First-principles data

formula	space group	functional	result
CaIn2Te4	I4/m	r2SCAN+rVV10	mean Bader basin volume (Ca) 18.1 Å³; mean Bader basin volume (In) 22.0 Å³; mean Bader basin volume (Te) 47.3 Å³
Ba2Pd3CuSn4	P-4m2	r2SCAN meta-GGA	unscreened plasma energy of free electrons 4.30 eV; least unscreened plasma energy over polarisations 3.01 eV; lowest plasmon 11.37 eV; plasmonic quality −ε1/ε2 at 633 nm 0.76; sunlight absorbed by an opaque piece 38 %; daylight through a 10 nm film 43 %
IrCuZn	C2/m	r2SCAN meta-GGA	nearest neighbours (Ir–Ir) 2.57 Å; nearest neighbours (Cu–Cu) 2.59 Å; nearest neighbours (Cu–Zn) 2.60 Å
SrCa2Au	Pnma	r2SCAN meta-GGA	plasma frequency 2.19 eV; rms Fermi velocity 2.83 ×10⁵ m/s; resistivity times mean free path 32.2 ×10⁻¹⁶ Ω m²; lowest plasma frequency 2.07 eV; highest plasma frequency 2.29 eV; resistivity times mean free path along best axis 31.4 ×10⁻¹⁶ Ω m²
Cu4O(SeO3)3	P-1	r2SCAN meta-GGA	hole mass (at 4° from [01−1]) 18 m_e; hole mass (at 3° from [111]) 38 m_e
KBaUCl6	P-31c	r2SCAN+U shifted to the HSE06 gap	onset of direct absorption at 1 per μm 3.22 eV; calculated onset above band gap 0.01 eV; onset of direct absorption at 10 per μm 3.58 eV; direct absorption at 589 nm 0.00 per μm; efficiency of an ideal solar cell 0.5 μm thick by direct absorption 2.4 %
NaInOS	Pmc21	r2SCAN meta-GGA	nearest neighbours (In–O) 2.05 Å; nearest neighbours (Na–O) 2.37 Å; nearest neighbours (In–S) 2.46 Å
Eu2YbTaO6	C2/m	r2SCAN meta-GGA	mean Bader basin volume (Eu) 17.6 Å³; mean Bader basin volume (Yb) 12.5 Å³; mean Bader basin volume (Ta) 8.9 Å³; mean Bader basin volume (O) 13.6 Å³
Ba3Pd7In2	R-3m	r2SCAN meta-GGA	elastic constant (C11) 114 GPa; elastic constant (C12) 54.7 GPa; elastic constant (C13) 54.5 GPa; elastic constant (C33) 138 GPa; elastic constant (C44) 23.6 GPa; elastic constant (C14) 6.8 GPa
Ti5Nb2Pt	I4/mmm	r2SCAN meta-GGA	states at the Fermi level per eV per atom of its element (Ti 3d) 1.17; states at the Fermi level per eV per atom of its element (Nb 4d) 1.22; states at the Fermi level per eV per atom of its element (Pt 5d) 0.17
FrNpF6	R-3	r2SCAN meta-GGA	volume 20 Å³ per atom
Sr2Ru2Si2C	C2/m	r2SCAN meta-GGA	mean interband ε2 from 800 to 2500 nm 15
HfZrO4	P21	r2SCAN meta-GGA	mean Bader charge (Hf) 2.74 e; mean Bader charge (Zr) 2.69 e; mean Bader charge (O) -1.36 e
SrMg2Ga4	Immm	r2SCAN meta-GGA	plasma frequency 4.83 eV; rms Fermi velocity 7.42 ×10⁵ m/s; resistivity times mean free path 16.7 ×10⁻¹⁶ Ω m²; lowest plasma frequency 3.89 eV; highest plasma frequency 5.43 eV; resistivity times mean free path along best axis 13.2 ×10⁻¹⁶ Ω m²
Rb2BaCd2Se4	C2/m	r2SCAN+rVV10	mean electron effective mass 0.26 electron masses
HfNi5	Cmmm	r2SCAN+SOC	orbital moments (spins along a, Hf) -0.003 μB; orbital moments (spins along c, Hf) -0.005 μB